DFT results

Crystal	Method	Remark	C···C distance in the TS, breaking bond [Å]	Magnitude of the TS imaginary frequency with the slab atoms held fixed [1/cm]	net Bader charge of the adsorbate at the transition state [e]	E$_{ZPE}$(TS) − E$_{ZPE}$(IS) [eV]
step CH$_2$CCHCC* → CH$_2$CCH* + C2* on the (001) surface of η2-CuAl (b < c < a) with Al/Cu termination	rev-vdW-DF2	the surface itself rearranges	2.04	416	-3.33	-0.08
reaction C$_2$H$_5$* → CH$_3$* + CH$_2$* on Si/Ti-terminated C54-TiSi$_2$(131) (axes a < b < c)	rev-vdW-DF2	-	2.13	368	-1.10	-0.16